Computed values

According to ωB97M-V//r²SCAN+rVV10 with a CCSD(T) cluster correction, the etch step (*O)SiF3 + HF(g) + HF(g) → *OH + HF(g) + SiF4(g) (HF breaking the last Si-O back bond, with a second HF as the proton's relay; once the site has reacted with 2 HF) on amorphous SiO₂ with a surface OH concentration of 4.1 × 10¹⁴ cm⁻² (1.45 nm² cell, Si site starting with 1.57, 1.57 and 1.57 Å bonds to F and one 1.59 Å bond to O) (remark: not checked against measurements; one patch of a glass that a learned potential made; one site of one small amorphous model; the surface is metastable, as it has a lower form) has a co-adsorption energy of both molecules before reaction (negative if bound) of -1.18 eV, a reaction energy (from the separated reactants to the separated products) of -0.03 eV, a reaction energy (from the separated reactants to the adsorbed products, before desorption) of -0.66 eV and a desorption energy of both gaseous products of 0.63 eV.